Calculated properties

Q: What does rev-vdW-DF2 on r2SCAN+rVV10 geometries give for a single Ni adatom on freestanding graphene with one C vacancy, lattice expanded 4% in both in-plane directions (remark: not checked against measurements; leaving the opening costs more)?
A: The activation energy for penetration of the sheet from the site where it lands is 1.08 eV.